DFT results

- (101)-oriented CdZnSn2N4 surface [I-4, no. 82]: r2SCAN+rVV10 (remark: may be polar) E_surf 2.21 J m⁻²
- CdGeN2 [I-42d]: HSE06+D3 calculated smallest valence-to-conduction band separation at the same k-point 2.18 eV, calculated E_gap with SO coupling 2.18 eV, density 6.97 g/cm³, decomposition energy (negative if stable) 43 meV per atom
- (010)-oriented GaSnTaO6 surface [Pbcn, no. 60]: r2SCAN meta-GGA ionization potential (IP) 7.57 eV
- (001)-oriented Rh7Au5Be10 surface [Amm2, no. 38]: r2SCAN meta-GGA (remark: on the RhAu side of (001), next to Rh) activation barrier E_a for H2(ads) dissociation calculated with the r2SCAN functional 0.25 eV, TS energy for H2 bond scission calculated with the r2SCAN meta-GGA -0.67 eV
- Bi6MoO12 [R-3]: r2SCAN meta-GGA ΔH_f -1.48 eV/atom
- Ta3Re2 [I4/mmm], (001) surface: r2SCAN meta-GGA E_surf 3.59 J m⁻²
- MoO(PO4) [P4/n, no. 85]: HSE06 hybrid DFT calculated smallest valence-to-conduction band separation at the same k-point 2.92 eV
- NaBaScWO6 [F-43m, no. 216]: r2SCAN meta-GGA density 6.17 g/cm³, decomposition energy (negative if stable) 28 meV per atom, energy of cohesion 6.16 eV/atom
- Sr2InAlO5 [Ima2, no. 46]: r2SCAN meta-GGA atomic volume 14.2 Å³ per atom
- N-melilite (Y2Si3O3N4): GGA-PBEsol weighted surface energy of the Wulff shape 1.73 J m⁻², flatness of the Wulff construction 1.28, elongation of the equilibrium crystal shape 1, equilibrium crystal shape (ECS) sphericity Ψ 0.93, formation energy E_f of 5 nm NPs -2.030 eV/atom
- Ru3Zn2Al2 [I4/mmm, no. 139]: r2SCAN meta-GGA atomic volume 13.4 Å³ per atom
- (110)-oriented Sr32PbGe7N32 surface [C2, no. 5]: r2SCAN meta-GGA (remark: may be polar) E_surf 0.86 J m⁻²
- (001)-oriented Ni26Bi15S16 surface [Pm, no. 6]: RPBE (remark: relaxed again to an a axis 9% longer than its try's) E_ad of H using RPBE 0.03 eV
- NaTaB3 [R-3m, no. 166]: r2SCAN meta-GGA density 6.77 g/cm³, decomposition energy (negative if stable) 52 meV per atom, energy of cohesion 5.97 eV/atom, DOS(E_F) 0.20 per eV per atom
- Ca3AlAs3 [Pnma]: r2SCAN+rVV10 density 3.63 g/cm³, decomposition energy (negative if stable) -28 meV per atom, energy of cohesion 4.07 eV/atom
- Cs2SnTeSe2 [C2/m, no. 12]: r2SCAN+rVV10 density 4.35 g/cm³, decomposition energy (negative if stable) 14 meV per atom, energy of cohesion 3.18 eV/atom
- MgCdSe2 [P-4m2, no. 115]: r2SCAN meta-GGA density 4.46 g/cm³, decomposition energy (negative if stable) 4 meV per atom, energy of cohesion 3.08 eV/atom
- VFe3B4 [Pmmn]: r2SCAN meta-GGA (remark: the magnetic order is undecided) maximum local moment m_max 2.06 Bohr magnetons, magnetisation μ_0M 1.05 T, absolute spin polarisation at the Fermi level 36 %, energetic preference for ferromagnetism over the lowest-lying alternative ordering 0.0 meV per magnetic atom
- Cs4BaSrTh2O8 [C2/m, no. 12]: r2SCAN meta-GGA B_0 64 GPa
- S6O17 [P1, no. 1]: r2SCAN meta-GGA atomic volume 14.4 Å³ per atom
- TaMo3N6 [P63/mcm], (10-12) surface: r2SCAN meta-GGA E_surf 2.03 J m⁻²
- ZrPt2Sn3 [P-4m2, no. 115]: r2SCAN+rVV10 B_0 128 GPa
- PbGaF7 [C2/m, no. 12]: r2SCAN+rVV10 energy separation to the next conduction band at the CBM 2.04 eV, minimum splitting between the top two valence bands near the VBM 0.06 eV, m_h* along the lightest direction 3.35 m_e, m_h* along the heaviest direction 25.44 m_e, splitting between the spin-up and spin-down valence band maxima 0.00 eV, energy separation to the next band at the valence band maximum 0.22 eV
- CsCuHfSe2S [Cmcm, no. 63]: HSE06 hybrid DFT ΔH_f -1.34 eV/atom